Simulation summary

InGaZnO$_{4}$ (amorphous, low density, 5.24 g/cm³), Ga atom (bonded to 4 O; 2.72 Å from the defect) at interstitial H (charge -1; as H on metal; nearest metals In at 1.7 Å, Ga at 2.7 Å, Zn at 3.0 Å, Zn at 3.3 Å and Ga at 3.5 Å) by r2SCAN meta-GGA (remark: such values missed their lab check; a learned potential made the glass; usually not the lowest form at this charge) → quadrupole coupling C_Q of ⁷¹Ga 14.9 MHz, field-gradient asymmetry η 0.70